First-principles data

According to r2SCAN+rVV10, SrMgH4 (strontium magnesium hydride) [Cmc21] has a density of 2.62 g/cm³, an energy above competing phases of -4 meV/atom and a cohesive energy of 2.69 eV/atom. According to r2SCAN, YW4C4 (yttrium tungsten carbide) [I4/m] has a bulk modulus of 237 GPa. At the r2SCAN+rVV10 level, AgGeMg2PdSb [I212121] shows a bulk modulus of 81 GPa. At the derived from first-order quasi-harmonic phonons in HSE06 (with r2SCAN's k-mesh correction) level, orthorhombic LaYO3 [Pnma] shows a mismatch between 5 × 10⁻⁶/K and the mean linear thermal expansion from 300 to 1000 K by HSE06 of 3.2 10⁻⁶/K. According to r2SCAN, ScRuSb [P42/mmc] has a bulk modulus of 126 GPa. At the r2SCAN level, the (01-13) face of CaMgZn4N4 (calcium magnesium zinc nitride) [P-3m1] shows a surface energy of 1.1 J/m². At the PBEsol level, ScCu2Al intermetallic [Fm-3m] shows a magnetic moment of 0.0 μB per atom. At the r2SCAN+D4 level, AsPt3Te [R-3m] shows a bulk modulus of 79 GPa. According to r2SCAN with the gap of HSE06, with independent particles, Al8AsCa12Sb15 [Pm] (gap: HSE06) has a thickness for an optical density of 3 at 193 nm of 53 nm, a film's refractive index n at 193 nm of 1.07 and a film's extinction coefficient k at 193 nm of 2.10. According to HSE06, Mg2ZnV2O8 (magnesium zinc vanadium oxide) [Cmce] has a lattice thermal conductivity along a at 300 K by the Boltzmann equation in HSE06 of 3.09 W/(m K), a lattice thermal conductivity along b at 300 K by the Boltzmann equation in HSE06 of 3.55 W/(m K), a lattice thermal conductivity along c at 300 K by the Boltzmann equation in HSE06 of 3.65 W/(m K), a free path beyond which half of the heat is carried at 300 K by the Boltzmann equation in HSE06 of 23.0 nm, a mean lattice thermal conductivity with one isotope of each element at 300 K by the Boltzmann equation in HSE06 of 3.46 W/(m K) and a share of the heat-carrying phonons' scattering that is by four-phonon collisions at 300 K by the Boltzmann equation in HSE06 of 12.5 %. At the r2SCAN level, LaGa2AlN4 (lanthanum gallium aluminum nitride) [P3121] shows a magnetic moment of 0.0 μB per atom. According to r2SCAN, Ca2N (dicalcium nitride) [R-3m] (spin-orbit: if heavy) has a phonon-limited resistivity at 300 K along the best direction of 6.66 μΩ cm, a ratio of the highest to the lowest resistivity by direction of 21.10, a phonon-limited resistivity at 77 K by Ziman's formula in r2SCAN, with any correction for spin-orbit coupling of 0.86 μΩ cm, a rise of the phonon-limited resistivity with temperature at 300 K in r2SCAN, with any correction for spin-orbit coupling of 0.411 % per K, a Drude lifetime of the electrons at 300 K in r2SCAN, with any correction for spin-orbit coupling of 63.1 fs and a plasma energy in r2SCAN, with any correction for spin-orbit coupling of 2.82 eV. At the r2SCAN level, the (100) face of NaInPb2 intermetallic [P4/mmm] shows a surface energy of 0.4 J/m². At the r2SCAN+rVV10 level, As3Cs2P4Tl [Pnma] shows a formation energy of -0.3 eV per atom. At the r2SCAN level, Ta2Zn3Al14Ge (tantalum zinc aluminum germanide) [R-3m] shows a shear modulus of 35 GPa and a Young's modulus of 94 GPa. According to r2SCAN+rVV10, Si2TeSe3 [C2] (temperature: 300) has a lattice thermal conductivity along c at 300 K by the Boltzmann equation in r2SCAN of 6.32 W/(m K).